DFT results

1. InAl3N4 in Cm, on the lattice of GaAl3N4: DFT (PBEsol) electron effective mass m* 0.28 m₀
2. tetragonal SnSi2C3 in I-4m2, +2.4% (001) biaxial strain, out-of-plane dimension fixed: DFT (PBEsol) electron effective mass m* 0.30 m₀
3. tetragonal CsPbClBr2 in P4/mmm, uniaxial strain ε = -4.5% along [100]: PBE+D3(BJ) electron effective mass m* 0.20 m₀
4. beta-indium monoselenide, biaxially strained by -1.5% in the (0001) plane: PBE+D3(BJ) electron effective mass m* 0.09 m₀; vs experiment: unstrained InSe (phase not stated): electron mass 0.143 m_e
5. orthorhombic MgZn3O4 in Amm2, -3.6% (010) biaxial strain, out-of-plane dimension fixed: DFT (PBEsol) electron effective mass m* 0.23 m₀
6. type-VIII clathrate silicon, at 0.5 GPa: GLLB-SC electron effective mass m* 0.52 m₀; vs experiment: Si (phase not stated) at ambient pressure: electron mass 0.19 m_e (smallest effective mass)
7. HfTiO4 in C2/m, +4.5% biaxial strain in the (001) plane: DFT (PBEsol) electron effective mass m* 2.73 m₀
8. half-Heusler HfPtGe: DFT (PBEsol) electron effective mass m* 0.97 m₀